First-principles data

HSE gives bismuth incorporated on the germanium sublattice (Bi_Ge) (site 3 of 6) in Sn2SiGe3 [P1, no. 1] (1/12 substitution) a theoretical E_gap (HOMO-LUMO) of 0.000 eV.
HSE gives silicon incorporated on the aluminum sublattice (Si_Al) (site 3 of 5) in InAl5As2Sb4 [P3m1, no. 156] (1/20 substitution) (remark: doubtful: a missing or small moment may come from starting with too little spin, or none) a theoretical E_gap (HOMO-LUMO) of 0.000 eV, a cell spin magnetic moment of 0.000 μ_B and a maximum site-projected spin moment of 0.000 μ_B.
GGA-PBEsol predicts that Ru substituting for Al in chalcopyrite AgAlS2 [I-42d] (1 in 10) has a theoretical E_gap (HOMO-LUMO) of 0.037 eV.
GGA-PBEsol gives chlorine incorporated on the selenium sublattice (Cl_Se) (site 4 of 4) in Mg3Pb4S3Se4 [Cm, no. 8] (1/12 substitution) a theoretical E_gap (HOMO-LUMO) of 0.000 eV.
GGA-PBEsol gives sulfur incorporated on the arsenic sublattice (S_As) (next to 1 Al and 3 Ga) in ordered Ga0.5Al0.5As0.25Sb0.75 [Pm, no. 6] (1/4 substitution) a theoretical E_gap (HOMO-LUMO) of 0.000 eV.
HSE gives rhenium incorporated on the antimony sublattice (Re_Sb) (next to 6 Se) in Sb2Se2Te [R3m, no. 160] (1/14 substitution) a theoretical E_gap (HOMO-LUMO) of 0.127 eV, a cell spin magnetic moment of 2 μ_B and a maximum site-projected spin moment of 1.618 μ_B.
HSE gives the neutral nitrogen vacancy (V_N) (site 3 of 8) in ordered Sc0.5In0.125Ga0.375N [P3m1, no. 156] (48-atom supercell) a theoretical E_gap (HOMO-LUMO) of 0.000 eV.
optB88-vdW gives gallium incorporated on the zinc sublattice (Ga_Zn) (site 2 of 3) in CdHg2Zn3S6 [P3m1, no. 156] (1/9 substitution) a theoretical E_gap (HOMO-LUMO) of 0.000 eV.
WC predicts that a neutral Sn-on-Ge antisite (site 1 of 4) in SnGe7 [P-4m2] (32-atom cell) has a theoretical E_gap (HOMO-LUMO) of 0.000 eV.
r²SCAN predicts that the neutral iridium vacancy (V_Ir) in LiTaIrAl [F-43m, no. 216] (32-atom supercell) has a theoretical E_gap (HOMO-LUMO) of 0.000 eV.
DD-RSH-CAM predicts that boron incorporated on the carbon sublattice (B_C) in K2NaAg3C6N6 [P-31m, no. 162] (1/12 substitution) has a theoretical E_gap (HOMO-LUMO) of 3.155 eV, a cell spin magnetic moment of 1 μ_B and a maximum site-projected spin moment of 0.102 μ_B.
HSE predicts that germanium incorporated on the oxygen sublattice (Ge_O) (6-fold site) in hexagonal lanthana (1/18 substitution) (remark: doubtful: the k-mesh, or the interpolation on it, may be too coarse) has a theoretical E_gap (HOMO-LUMO) of 0.648 eV.